- Mo(110) (clean surface), reaction SiMe2(C2H4CF3)(NMe2) → C7H15F3NSi* + H* (by C-H scission; SiMe2(C2H4CF3)(NMe2) = (dimethylamino)dimethyl(3,3,3-trifluoropropyl)silane), 1.12 nm² cell, gas at 10 Pa: transition-state theory on rev-vdW-DF2//r²SCAN+rVV10 (remark: this method missed its lab check on sticking probabilities) Arrhenius activation energy referenced to the adsorbed state at 250 °C 0.31 eV, base-10 logarithm of the unimolecular rate constant from the adsorbed state in s⁻¹ at 250 °C 9.5, decadic logarithm of the reverse reaction rate constant, k in s⁻¹, at 250 °C 2.1, log10 of the reaction probability per impingement at T = 250 °C 0.0
- amorphous Si3N4 with 4.3×10¹⁴ cm⁻² NH2 and 4.3×10¹⁴ cm⁻² NH, reaction [CHO2]* + Mo(CO)6 → [CHO2]Mo(CO)5* + CO at a full inhibitor layer of HCOOH (bound by HCOOH + NH2* → CHO2* + NH3; 4.3 per nm²), less one molecule per cell,, 1.16 nm² cell, gas at 10 Pa: transition-state theory on HSE06-D3(BJ)//r²SCAN+rVV10 (remark: not checked against measurements; its edge-sharing tetrahedra may be unusually reactive; one patch of a glass that a learned potential made; the slab has a lower form; with estimated vibrations) Arrhenius activation energy referenced to the adsorbed state at 250 °C 1.28 eV, base-10 logarithm of the unimolecular rate constant from the adsorbed state in s⁻¹ at 250 °C 0.9, decadic logarithm of the reverse reaction rate constant, k in s⁻¹, at 250 °C 6.9, activation energy from the local Arrhenius slope for gaseous product desorption at 250 °C 0.16 eV, log10(k_des/s⁻¹) of the gaseous product at 250 °C 12.9, log10 of the reaction probability per impingement at T = 250 °C -9.9
- bare Cu(111), reaction HexSH → C6H13S* + H* (by S-H scission; HexSH = hexanethiol), 0.88 nm² cell, gas at 10 Pa: transition-state theory on optB88-vdW//r²SCAN+rVV10 (remark: r2SCAN+rVV10 missed its lab check on sticking probabilities; crowded by its periodic images) Arrhenius activation energy referenced to the adsorbed state at 250 °C 0.43 eV, base-10 logarithm of the unimolecular rate constant from the adsorbed state in s⁻¹ at 250 °C 9.2
- amorphous SiO2 with 4.1 OH per nm², reaction [C2F3O2]* + Hf(NMe2)4 → NMe2* + [C2F3O2]Hf(NMe2)3 (Hf(NMe2)4 = tetrakis(dimethylamido)hafnium) at a full inhibitor layer of CF3COOH (bound by CF3COOH + OH* → C2O2F3* + H2O; 3.4 per nm²), 1.45 nm² cell, gas at 10 Pa: transition-state theory on optB88-vdW//r²SCAN+rVV10 (remark: not checked against measurements; a higher saddle may lie on the way; from a constrained structure, not a true saddle; one patch of a glass that a learned potential made; the slab has a lower form; with estimated vibrations) Arrhenius activation energy referenced to the adsorbed state at 250 °C 0.05 eV, base-10 logarithm of the unimolecular rate constant from the adsorbed state in s⁻¹ at 250 °C 12.6, log10 of the reaction probability per impingement at T = 250 °C -2.9